DFT results

Crystal & Space group & Theory & Remark & Mean electron mass [electron masses] \\
\hline
RbMgAuTe2 & Cmme & r2SCAN & doubtful & 0.36 \\
CsPbInCl6 (cesium lead indium chloride) & P312 & r2SCAN & - & 1.24 \\
MgLu2SnO6 (magnesium lutetium tin oxide) & R-3 & LDA & - & 0.38 \\
ordered AlP0.75As0.25 & Pmm2 & LAK & - & 0.33 \\
LaAlSe2 (lanthanum aluminum selenide) & P21 & r²SCAN+D3(BJ) & - & 0.52 \\
Ba2SrIn3Sn3H3 & R3 & LDA & - & 0.26 \\
Hg6SeS5 & P1 & r²SCAN+D3(BJ) & - & 0.59 \\
GaInSSe2 & Cc & HSE12s & - & 0.19 \\
AlGa2BSb4 & P-42m & TASK & - & 0.18 \\
BeHg2ZnS4 (beryllium mercury zinc sulfide) & P3m1 & r2SCAN & - & 0.13 \\
Ca3GeO5 & P-43m & BLYP & - & 0.43 \\
ScCsC2S6 & R-3 & r2SCAN & - & 0.75 \\
KCuS (potassium copper sulfide) & Cmcm & HSE06 & - & 0.24 \\
Ga4GeO4 & I-4 & r2SCAN & - & 0.16 \\
ordered Cd0.25Mg0.75S0.75Se0.25 & Pmm2 & r²SCAN+D3(BJ) & - & 0.26 \\
Ti2Pt2PbSi (titanium platinum lead silicide) & P-4m2 & mTASK & - & 1.31 \\
Zn2Cd4STe5 & P3m1 & HSE06 & - & 0.15 \\
MgCd2Zn3O6 (magnesium cadmium zinc oxide) & R3 & r2SCAN & - & 0.19 \\
HgMg3O4 & P-4m2 & r²SCAN+rVV10 & - & 0.33 \\
LiNbTe2 (lithium niobium telluride) & P63/mmc & LDA & - & 0.47 \\
ordered Mg0.5Cd0.25Zn0.25Te & P-4m2 & WC & - & 0.12 \\
Ca4Sr2TeSe4S & C2 & r2SCAN & doubtful & 0.40 \\
LiYS2 (lithium yttrium sulfide) & P-3m1 & LDA & - & 0.57 \\
ordered Zn0.75Cd0.25S0.5Se0.5 & Cm & rev-vdW-DF2 & - & 0.11 \\
ordered SnS1.25Se0.75 & P3m1 & BEEF-vdW & doubtful: it relaxed to a cell whose proportions differ from the given one's by over 8% & 0.58 \\
TlCuTe & P4/nmm & LDA & doubtful: it relaxed to a cell whose proportions differ from the given one's by over 8% & 0.20 \\
SrGa2P2 (strontium gallium phosphide) & R-3m & r2SCAN & - & 0.35 \\
MgCdZnTe3 (magnesium cadmium zinc telluride) & P1 & AM05 & - & 0.12 \\
ordered Hf0.5Zr0.5S0.75Se1.25 & P3m1 & TASK & - & 0.57 \\
In2Y2BN5 & R-3m & r2SCAN & - & 0.17 \\
TaIrSi & F-43m & AK13 & - & 0.27 \\
Na2CuRhCl6 (sodium copper rhodium chloride) & R3 & r²SCAN+D3(BJ) & - & 1.74 \\